Calculations on a-In-Zn-O with an In:Zn atomic ratio of 5:1 with r2SCAN (remark: a learned potential made the glass) yield a share of Zn atoms with coordination number 4 of 70 % and a share of Zn atoms with coordination number 5 of 30 %.